First-principles data

With DFT (r2SCAN), we obtain for AgYZn (space group P63/mmc, no. 194) a Bader partial charge averaged over Y sites of 1.66 e, a Bader partial charge averaged over Ag sites of -1.15 e and a Bader partial charge averaged over Zn sites of -0.52 e.
With DFT (r2SCAN), we obtain for La2RuGe (space group P21/m) a Bader partial charge averaged over La sites of 1.20 e, a Bader partial charge averaged over Ru sites of -1.36 e and a Bader partial charge averaged over Ge sites of -1.05 e.
With DFT (r2SCAN), we obtain for Fe2PSe3 (space group Pm, no. 6) a Bader partial charge averaged over Fe sites of 0.60 e, a Bader partial charge averaged over P sites of -0.20 e and a Bader partial charge averaged over Se sites of -0.33 e.
Calculations on C8H12Cl2N2O2 (space group P-1, no. 2) with r²SCAN+rVV10 yield a Bader partial charge averaged over C sites of 0.57 e, a Bader partial charge averaged over H sites of 0.09 e, a Bader partial charge averaged over O sites of -1.24 e, a Bader partial charge averaged over N sites of -1.28 e and a Bader partial charge averaged over Cl sites of -0.28 e.
With r²SCAN+rVV10, we obtain for Ag2HfTe3 (space group C2/m) a Bader partial charge averaged over Ag sites of 0.06 e, a Bader partial charge averaged over Hf sites of 1.79 e and a Bader partial charge averaged over Te sites of -0.64 e.
Calculations on LiPb2InBr6 (space group R3) with r²SCAN+rVV10 yield a Bader partial charge averaged over Li sites of 0.92 e, a Bader partial charge averaged over Pb sites of 1.21 e, a Bader partial charge averaged over In sites of 0.73 e and a Bader partial charge averaged over Br sites of -0.68 e.
With DFT (r2SCAN), we obtain for Ba3Ga4Pt2 (space group C2/m, no. 12) a Bader partial charge averaged over Ba sites of 1.20 e, a Bader partial charge averaged over Pt sites of -1.40 e and a Bader partial charge averaged over Ga sites of -0.20 e.
With DFT (r2SCAN), we obtain for NiRh3 (space group I4/mmm) a Bader partial charge averaged over Ni sites of 0.25 e and a Bader partial charge averaged over Rh sites of -0.08 e.
With DFT (r2SCAN), we obtain for AsO6SrTa (space group P312, no. 149) a Bader partial charge averaged over Sr sites of 1.72 e, a Bader partial charge averaged over Ta sites of 3.01 e, a Bader partial charge averaged over As sites of 2.88 e and a Bader partial charge averaged over O sites of -1.27 e.
With r²SCAN+rVV10, we obtain for AgBaHoSe3 (space group Cmcm, no. 63) a Bader partial charge averaged over Ag sites of 0.12 e, a Bader partial charge averaged over Ba sites of 1.46 e, a Bader partial charge averaged over Ho sites of 1.89 e and a Bader partial charge averaged over Se sites of -1.16 e.
With DFT (r2SCAN), we obtain for ordered LaNi2Sb0.5As1.5 (space group P-4m2, no. 115) a Bader partial charge averaged over La sites of 1.55 e, a Bader partial charge averaged over Ni sites of -0.21 e, a Bader partial charge averaged over Sb sites of -0.10 e and a Bader partial charge averaged over As sites of -0.72 e.
Calculations on Mg7Sr2 (space group R-3m, no. 166) with DFT (r2SCAN) yield a Bader partial charge averaged over Sr sites of 1.24 e and a Bader partial charge averaged over Mg sites of -0.35 e.